Calculated properties

rev-vdW-DF2 gives the reaction CH2CHCCHCHCHC* + O* → CHCHCCHCHCHC* + OH* on Rh(111) (remark: this method missed its lab check) an activation energy E_a (reference: reactants adsorbed separately) of 1.34 eV. scalar-relativistic r2SCAN predicts that the Cs–Ta pair (neutral atoms, isolated) (most stable electronic state found, plus sign indicates excess positive charge on the Ta side) has a dipole moment μ at an interatomic distance of 0.4 Å of 0.63 D, a dipole moment μ at an interatomic distance of 0.45 Å of 4.84 D, a dipole moment μ at an interatomic distance of 0.5 Å of 2.62 D, a dipole moment μ at an interatomic distance of 0.6 Å of -2.24 D, a dipole moment μ at an interatomic distance of 0.7 Å of -5.39 D and a dipole moment μ at an interatomic distance of 0.8 Å of -5.88 D.